K4Cd2CS2 (P4/mmm), at 1.5 GPa; revPBE; density of states within about 0.2 eV of the Fermi level: 0.506 states/eV per atom
Ca3MnAg5 (R-3, no. 148); GGA-PBE; volume: 23.0 Å³ per atom